DFT results

- RbK2I3 (space group P-3m1): r2SCAN lowest zone-center optical phonon frequency (negative if imaginary) 41.33 cm-1, mean clamped-ion dielectric constant 2.700, isotropically averaged refractive index n(λ → ∞) 1.643, birefringence (ne − no) 0.001
- TaZnGaAl (space group I-4m2): MACE-MPA-0 (machine-learned potential) mean atomic volume 15.4 Å^3/atom
- BaSrBiAsO6 (space group R3): SCAN mean atomic volume 14.1 Å^3/atom
- InAl2BSb4 (space group Amm2): PBEsol (remark: without LO-TO splitting) top zone-centre optical mode 470 cm-1
- CuAl₃Sb₂Te₂ (space group P4̄m2, #115): HSE06 theoretical minimum vertical band gap 1.680 eV, directionally averaged hole effective mass (harmonic mean) 0.266 m0
- MgIr₂Al₃ (space group P4/mmm, #123): SCAN (remark: doubtful: it includes the strain energy of another functional's geometry) enthalpy of formation -0.78 eV/atom
- ordered Sn₀.₅Si₀.₁₂₅Ge₀.₃₇₅ (space group Pmm2, #25), +2.25% shear deformation between [001] and [100]: HSE06 strain energy 1.910 meV per atom, stress in shear 0.957 GPa
- LaMnSbO₆ (space group P312, #149), -3% biaxial strain in (101̄0), no Poisson relaxation: r2SCAN (remark: without LO-TO splitting) top zone-centre optical mode 736 cm-1
- TaSi₄C₃Ge₂ (space group Cm, #8): r2SCAN crystal density 5.521 g/cm^3, average distance from each atom to its closest neighbor 2.011 Å, unit-cell parameter a 10.09 Å, b 3.064 Å, c-axis length 9.852 Å, β (conventional cell) 110.5 °
- Y6P3TeSe2 (space group C2/m), on the lattice of Sc6P3TeSe2: PET-MAD-S 1.6 (machine-learned potential) (remark: without LO-TO splitting) top zone-centre optical mode 395 cm-1
- ordered Mg₀.₄Cd₀.₆S (space group Imm2, #44), +2% biaxial strain in (100), no Poisson relaxation: PBEsol static dielectric constant κ 8.8
- ZrAuGa₂ (space group P4/mmm, #123): r2SCAN (remark: doubtful) avg. Fermi velocity vF 6.759 10⁵ m/s
- Ca₄PAsBr₂ (space group P2/m, #10): PBEsol mean atomic volume 26.7 Å^3/atom
- Tl₂H₂I₃Br (space group Fmm2, #42): PBEsol polycrystalline longitudinal sound velocity 2.027 km s⁻¹, speed of sound (shear waves, polycrystal) 1.049 km s⁻¹, Debye temperature (elastic) 111.8 K
- ScHfP₂ (space group P4/mmm, #123): HSE06 enthalpy of formation -1.57 eV/atom
- GaAl₂Sb₃ (space group Immm, #71): PBEsol (remark: without LO-TO splitting) top zone-centre optical mode 238 cm-1